Computed values

When a Nd_Na center in Al₆NaRb₂F₂₁ in C2 is calculated with r2SCAN with HSE06 band edges (remark: further charges may be stable; By its imaginary polar vibration the perfect crystal would distort at 0 K, and these numbers are for the undistorted form; 4f levels left out), the donor level (+1/0) above E_v is 9.20 eV and the donor level (+1/0) below E_c is 0.36 eV.

When Cu on Sc's site in CuScHfSe4 in Imma is calculated with HSE06 (remark: further charges may be stable), the double acceptor level (-1/-2) above E_v is 0.51 eV and the double acceptor level (-1/-2) below E_c is 0.08 eV.

When vanadium on the Sc site in ScCuS₂ in P3m1 is calculated with DD-RSH-CAM, the acceptor level (0/-1) above E_v is 0.89 eV and the acceptor level (0/-1) below E_c is 1.38 eV.

We ran r2SCAN+rVV10 with HSE06 band edges on a Biᵢ center in BiTlS₂ in R3̄m (remark: further charges may be stable) and found that its transition level (+3/+1) above E_v is 0.25 eV and its transition level (+3/+1) below E_c is 0.59 eV.

We ran r2SCAN with HSE06 band edges on vanadium on the Ir site in IrF₃ in R3̄c (remark: further charges may be stable) and found that its transition level (+2/0) above E_v is 0.05 eV, its transition level (+2/0) below E_c is 3.18 eV and its acceptor level (0/-1) below E_c is 0.68 eV.

We ran HSE06 on a Va_O center in NiCa₄O₆ in R3̄c (remark: further charges may be stable) and found that its donor level (+1/0) above E_v is 1.28 eV and its donor level (+1/0) below E_c is 1.76 eV.

When a Nb_Hf center in orthorhombic HfSrO₃ in Pnma is calculated with r2SCAN with HSE06 band edges (remark: further charges may be stable), the donor level (+1/0) above E_v is 4.49 eV, the donor level (+1/0) below E_c is 1.37 eV, the acceptor level (0/-1) above E_v is 4.89 eV, the acceptor level (0/-1) below E_c is 0.97 eV, the double acceptor level (-1/-2) above E_v is 5.38 eV and the double acceptor level (-1/-2) below E_c is 0.48 eV.

When vanadium on the Na site in antifluorite Na₂Se is calculated with DD-RSH-CAM, the double donor level (+2/+1) above E_v is 1.14 eV, the double donor level (+2/+1) below E_c is 3.15 eV, the donor level (+1/0) above E_v is 4.26 eV and the donor level (+1/0) below E_c is 0.04 eV.

We ran HSE06 on a Va_B center in B₆As in R3̄m (18h site at (0.1, 0.9, 0.38)) (remark: further charges may be stable) and found that its double acceptor level (-1/-2) above E_v is 2.89 eV and its double acceptor level (-1/-2) below E_c is 0.51 eV.

We ran HSE06 on a Liᵢ center in Ni₃Cs₂S₄ in P6₃/mmc (remark: further charges may be stable) and found that its donor level (+1/0) above E_v is 1.68 eV and its donor level (+1/0) below E_c is 0.70 eV.

We ran DD-RSH-CAM on a Va_As center in BaLiAs in P6̄m2 (remark: further charges may be stable) and found that its triple donor level (+3/+2) above E_v is 0.10 eV, its triple donor level (+3/+2) below E_c is 1.24 eV, its double donor level (+2/+1) above E_v is 0.76 eV, its double donor level (+2/+1) below E_c is 0.58 eV, its donor level (+1/0) above E_v is 1.34 eV and its donor level (+1/0) below E_c is 0.00 eV.

We ran r2SCAN with HSE06 band edges on a Mo_Lu center in Na₂LuMoO₈P in Ibca and found that its acceptor level (0/-1) above E_v is 5.10 eV and its acceptor level (0/-1) below E_c is 0.61 eV.

When a W_Tb center in Tb₃WO₉B in P6₃ is calculated with r2SCAN with HSE06 band edges (remark: 4f levels left out), the triple donor level (+3/+2) above E_v is 2.94 eV, the triple donor level (+3/+2) below E_c is 1.92 eV, the double donor level (+2/+1) above E_v is 3.76 eV, the double donor level (+2/+1) below E_c is 1.10 eV, the donor level (+1/0) above E_v is 3.94 eV and the donor level (+1/0) below E_c is 0.92 eV.

When an Asᵢ center in Ga₈As₇P in F4̄3m is calculated with r2SCAN with HSE06 band edges, the donor level (+1/0) above E_v is 0.24 eV and the donor level (+1/0) below E_c is 1.25 eV.

When a W_Ta center in TaLi₅O₅ in C2/m is calculated with r2SCAN with HSE06 band edges, the donor level (+1/0) above E_v is 3.85 eV, the donor level (+1/0) below E_c is 1.51 eV, the acceptor level (0/-1) above E_v is 4.61 eV and the acceptor level (0/-1) below E_c is 0.76 eV.

When a Cr_Li center in Nb₃TaLi₄O₁₂ in R3 (on the 3a site, fractional coordinates 0, 0, 0.5) is calculated with DD-RSH-CAM (remark: further charges may be stable), the transition level (+4/+2) above E_v is 1.45 eV, the transition level (+4/+2) below E_c is 4.90 eV and the double donor level (+2/+1) below E_c is 1.08 eV.